Computed values

## orthorhombic ScRhSi$_{2}$ (No. 62), r²SCAN geometry, b < a < c setting
PBEsol + Boltzmann transport with a constant mean free path results
remark: not checked against measurements
three-axis-averaged transverse orbital Δρ/ρ(0) at Bℓ = 100 T nm (ℓ the mean free path): 3.0 %
three-axis-averaged transverse orbital Δρ/ρ(0) at Bℓ = 1000 T nm (ℓ the mean free path): 70 %
longitudinal orbital MR (three-axis average, field × mean free path = 100 T nm): 1.3 %
longitudinal orbital MR (three-axis average, field × mean free path = 1000 T nm): 21 %